Simulation summary

Formula & Space group & System & Method & Remark & Result \\
\hline
hydroxylated hexagonal La2O3(0001), with 10.0 OH per nm² & - & surface O atom (bonded to 3 La, and to Al of the adsorbate; 0.7 Å below the adsorbate-free surface's top heavy atom) beside the adsorbed product of the step O-AlMe(OiPr)* + H2O → O-Al(OH)(OiPr)* + CH4 (earlier: AlMe2(OiPr) monomer binds at O-H and loses Me as CH4), coverage 0.83 per nm² & r2SCAN+rVV10 & one of several forms of this termination; the surface is metastable, as it has a lower form; the product may have lower forms & length of the shortest oxygen–lanthanum bond 2.43 Å; largest bonded O–La distance 2.62 Å; O–Al bond length to the adsorbate 1.74 Å \\
O vacancy with 2 H atoms added near the interface between amorphous SiO$_{2}$ and monolayer MoS$_{2}$ & - & 1.8 Å from interface 1 on the amorphous SiO$_{2}$ side & r2SCAN+rVV10 & one site in one model; this method missed its lab check & equilibrium Si-H bond length, charge state 0 1.469 Å; harmonic Si-H stretch wavenumber, charge state 0 2290 cm^-1; fundamental Si-H stretch frequency (anharmonic), charge state 0 2224 cm^-1; harmonic Si–²H stretching frequency, charge state 0 1648 cm^-1; anharmonic stretch wavenumber of the Si-D bond, charge 0 1613 cm^-1 \\
gaseous BNH3F3 & - & from the crystal with space group Pbca, 8 formula units per primitive cell & rev-vdW-DF2 & - & permanent dipole moment 6.18 D; harmonic frequency of the softest vibrational mode 132 cm^-1; mean distance between bonded boron and fluorine atoms 1.387 Å; mean distance between bonded boron and nitrogen atoms 1.677 Å \\
am-InGaZnO$_{4}$ & - & In atom (bonded to 6 O; 2.69 Å from the defect) at interstitial H (charge +1; as a hydroxyl; nearest metals Ga at 2.6 Å, In at 2.7 Å, In at 2.7 Å, Ga at 3.0 Å and Zn at 3.4 Å) & DFT-r2SCAN & such values missed their lab check, which had only other elements; a learned potential made the glass; includes a lasting rearrangement of the glass & ¹¹⁵In C_Q -248 MHz; electric-field-gradient (EFG) asymmetry η 0.25 \\
a-In–Ga–Zn–O with cation ratio In:Ga:Zn = 2:1:2 & - & O atom (bonded to 1 In, 1 Ga and 2 Zn; 2.51 Å from the defect) at an O vacancy with one H 2.9 Å away (charge -1; as H on metal; the missing O was bonded to 2 Ga and 1 Zn; the metals nearest to the vacant site are In at 2.1 Å, In at 2.1 Å, Zn at 2.2 Å, Zn at 3.3 Å and Ga at 3.4 Å) & HSE06 on r2SCAN geometries & such values missed their lab check; a learned potential made the glass; it may ionize in a larger cell; metals trap two of the electrons, and in HSE06 such forms are almost never as stable as charge +1; includes a lasting rearrangement of the glass & electric quadrupole coupling constant C_Q of the O-17 nucleus 4.27 MHz \\
Al(acac) adsorbed on Al/Ru-terminated RuAl(110) & - & acac: acetylacetonate & r2SCAN+rVV10//rev-vdW-DF2 & the same calculation in rev-vdW-DF2 missed its lab check; the slab's lower magnetic state isn't used & energy of formation from Al(s), CH$_{4}$(g), H$_{2}$O(g) and H$_{2}$(g) 2.54 eV \\
bare W(110) & - & ordered monolayer of the phosphonic acid C7H9O3P (R-PO(OH)2 → RPO3H* + ½ H2, R = benzyl), 4.04 molecules per nm², 2 per cell & rev-vdW-DF2 & not checked against measurements & average reaction energy per adsorbate (uncoated surface and gas as reference, negative = favourable) -3.10 eV; SAM formation energy per area vs the unfunctionalized surface and gas-phase precursor (favorable when negative) -12.5 eV/nm²; work function of the unfunctionalized surface 5.07 eV \\
ordered Hf$_{0.5}$Zr$_{0.5}$O$_{2}$ & Pc, monoclinic & Hf vacancy, total spin moment of 1 μB in the -1 charge state and 0 μB in the -2 charge state & DD-r2SCAN & such barriers missed their lab check, and real ones can be far lower & classical electron trapping barrier from configuration-coordinate potential energy curves, defect charge -1 before capture 1.16 eV; ΔE$_{b}$ for e⁻ capture (Marcus), initial charge state -1 0.99 eV \\
clean GaAs(110) slab & - & B atom (bonded to 3 Cl, and to As of the surface) of intact adsorbed BCl3, surface coverage 0.74 nm⁻² & r2SCAN on r2SCAN+rVV10 geometries & - & initial-state Bader charge of B (no core hole) 1.59 e; Bader atomic charge q(B) in the core-hole final state, hole charge counted 0.25 e; core-hole-induced increase in the adsorbate's Bader electron count (overestimates CT) 0.78 \\
AlN (aluminum nitride) & - & complex of a Si substitutional on Al and a Si substitutional on Al, charge 0, atom: Si with 4 N at 1.71 to 1.80 Å, part of the defect & r2SCAN ΔSCF & such values missed their lab check; the frozen core may make Si's shifts 10 to 20% too large & ΔE$_{B}$(Si 2p) relative to Si_Al (q = +1) -0.89 eV; initial-state contribution to the Si 2p core-level shift relative to substitutional Si on the Al site in charge state +1 -0.88 eV; final-state contribution to the Si 2p core-level shift relative to Si on the Al site in charge state +1 -0.01 eV \\
zinc-blende Si$_{0.5}$Ge$_{0.5}$ & - & Co substitutional on Si, an ordered alloy, charge -1, spin 1, about Cs symmetry, nucleus: Ge with 3 Si at 2.39 to 2.41 Å and 1 Co at 2.41 Å, 2.41 Å from the atom with the most spin & DD-PBE0 on HSE06 geometries & - & spin density integrated over the atom's Voronoi cell -0.081 electrons \\
reaction Ti(N(CH3)2)4(g) + 1/2 Si2H6(g) → TiSi(s) + 4 CH3NCH2(g) + 7/2 H2(g) & - & - & ωB97M-V with measured sublimation enthalpies and rev-vdW-DF2's formation energy of the solid & this method missed its lab check & ΔH(298 K) of reaction 3.54 eV \\
bare InAs(110) & - & reaction WF6 → WF5* + F* (dissociative adsorption), 1.57 nm² cell & transition-state theory on RPBE//r2SCAN+rVV10 & r2SCAN+rVV10 missed its lab check on barriers & decadic logarithm of the rate per available site in 1/s, from the gas phase over the barrier, at 1 Torr and 100 °C -17.4; decadic logarithm of the rate per available site in 1/s, from the gas phase over the barrier, at 1 Torr and 200 °C -13.4; decadic logarithm of the rate per available site in 1/s, from the gas phase over the barrier, at 1 Torr and 300 °C -10.8; decadic logarithm of the rate per available site in 1/s, from the gas phase over the barrier, at 1 Torr and 400 °C -9.0 \\
x = 1.5 composition of a-SiOₓ modeled by Si$_{44}$O$_{66}$ & - & one triplet O2 molecule, at one cell's bottleneck, in a ring of 7 Si and 5 O atoms, centred 1.99 Å from the nearest atom of the undisturbed glass, closest contact O to O 2.43 Å & r2SCAN+rVV10 & not checked against measurements; the glass is a bond-switching model; the search can miss sites where the gas takes an electron or reacts & permeation energy barrier ΔE$_{perm}$ (top of the easiest pathway through the glass, with the free gas as zero) 0.94 eV; energy barrier for diffusion along the easiest path through the glass (highest point minus lowest-energy site) 1.26 eV; ZPE-corrected minus uncorrected permeation barrier 0.05 eV \\
SiGe:V (F-43m, N_V = 7.3×10²⁰ cm⁻³, 3.12% of Si sites) & - & ordered alloy, periodically repeated neutral dopants, lattice constants fixed at the undoped r2SCAN values, no SOC & TASK on r2SCAN geometries & the same calculation in HSE06 missed its lab check & calculated band gap change of the undoped host at the same hole concentration in a jellium background 0.018 eV; optical mass m$_{opt}$ with the acceptors replaced by host atoms and jellium at the same hole count 0.294 m_e; unscreened plasma frequency ħω_p (undoped host, same hole density, compensating jellium) 1.85 eV \\
hexagonal ZrB$_{2}$ (zirconium diboride) & P6/mmm, hexagonal & Be substitutional on B, chemical potentials bounded by the elemental phases or spontaneous vacancy formation, competing compounds not considered & RPBE on r2SCAN geometries & not checked against measurements; may not be converged with the cell's size & heat of solution of bulk beryllium at the Zr-rich limit -0.67 eV; heat of solution of bulk beryllium at the B-rich limit 0.83 eV \\
α-cristobalite SiO2(101) with 4.9 single silanols per nm² & - & gain peak (mostly the C-H stretch of CH3 bonded to N) in the infrared difference spectrum (after less before, reacting groups only, field normal to the surface, 20 cm-1 line width) of the step Zr-O-H* + Hf(NMe2)4 → Zr-O-Hf(NMe2)3* + HNMe2 (earlier: ZrCl4 binds at O-H and loses Cl as HCl, then H2O replaces the grafted group's Cl with OH, releasing HCl (three times)), 1.6 nm² cell & r2SCAN+rVV10 & such values missed their lab check in r2SCAN+rVV10; the product may have lower forms & band position (harmonic approximation) 3011 cm^-1 \\
a-In–Ga–Zn–O with cation ratio In:Ga:Zn = 1:1:4 & - & random atom, defect-free & r2SCAN ΔSCF & not checked against measurements; a learned potential made the glass & shift in In 3d core-electron binding energy (ΔCEBE) from the In average of the film without defects, maximum of 12 sites 0.35 eV; site-to-site variation (1σ) in the In 3d core-level shift across 12 sites 0.20 eV; mean In 3d core-level binding-energy shift over the 9 sites bonded to 5 O (relative to the In mean in the defect-free film) -0.03 eV; mean In 3d core-level binding-energy shift over the 3 sites bonded to 6 O (relative to the In mean in the defect-free film) -0.09 eV; O 1s ⟨ΔE$_{b}$⟩ over 48 sites (zero at the mean O binding energy of the film without defects) -0.03 eV; lowest O 1s core-level shift among 48 sites, relative to the mean O 1s binding energy of the defect-free film -0.64 eV \\
the gas-phase abstraction Al(C2H5)3 + NH2 → Al(C2H4)(C2H5)2 + NH3 & - & - & ωB97M-V//ωB97X-D3(BJ) & - & Eckart tunnelling factor κ at 100 °C for the highest TS 1; Eckart tunnelling factor κ at 200 °C for the highest TS 1; Eckart tunnelling factor κ at 300 °C for the highest TS 1; Eckart tunnelling factor κ at 400 °C for the highest TS 1 \\
hydroxylated wurtzite ZnO(10-10), with 3.0 terminal OH, 3.0 bridging OH and 3.0 H$_{2}$O per nm² of surface & - & C atom (in C5HF6O2; bonded to O and 2 C; one of 2 alike) of reacted hexafluoroacetylacetone (enol) (split into C5HF6O2 (on Zn) and H (on O)), surface coverage 0.75 nm⁻² & PBEsol ΔSCF on r2SCAN+rVV10 geometries & not checked against measurements; other products may be lower; less sure, as electrons probably drifted into a level that the hole pulls down & core-level C 1s binding-energy shift (relative to C bonded to O and 2 C in gaseous Hhfac, a mean over 2 such atoms) -2.33 eV \\
Zn$_{2}$SnO$_{4}$ (P$_{4122}$) doped with Zr on 3.12% of the Zn sites (7.7×10²⁰ cm⁻³) & - & periodically repeated neutral dopants, site with 6 O neighbors and point symmetry 2, r2SCAN lattice constants of the pristine host, no SOC & TASK on r2SCAN geometries & the same calculation in HSE06 missed its lab check; another form is close in energy, and other methods may prefer it & Fermi energy E$_{F}$ above the valence-band maximum (VBM) 4.094 eV; shift of the absorption edge to higher energy 1.198 eV; electron optical effective mass 0.499 m_e; plasma energy E$_{p}$ without background dielectric screening 2.07 eV \\
cubic BAs & F-43m & Ti on B's site, neutral, 1 unpaired electron, Ti relaxed off the site, like an interstitial beside a vacancy & HSE06 (partly with r2SCAN force constants) + T-matrix & not checked against measurements; leaves out scattering by the defect's spin or reorientation; rough, as its electronic state depends on the k-points & lowest phonon scattering resonance frequency (sharp or broad) from phase-shift analysis 2.7 THz \\
elementary step Mo(C$_{6}$H$_{6}$)* + * → Mo* + C$_{6}$H$_{6}$* on Mo(321) & - & - & rev-vdW-DF2 & - & molybdenum-carbon distance in the activated complex (bond being broken) 3.78 Å; magnitude of the TS imaginary frequency with the slab atoms held fixed 63 cm^-1; net atomic Bader charges summed over the adsorbate in the transition state -1.05 e \\
amorphous In-Zn-O with In:Zn = 1:5 & - & Zn atom (bonded to 5 O; to 4 O without the defect; 3.71 Å from the defect) at an O vacancy (charge 0; the missing O was bonded to 1 In and 3 Zn; nearest metals In at 2.1 Å, Zn at 2.2 Å, Zn at 2.5 Å, Zn at 2.7 Å and Zn at 3.1 Å) & DFT-r2SCAN & such values missed their lab check; a learned potential made the glass; it may ionize in a larger cell & C_Q(⁶⁷Zn) -24.3 MHz; electric-field-gradient (EFG) asymmetry η 0.06 \\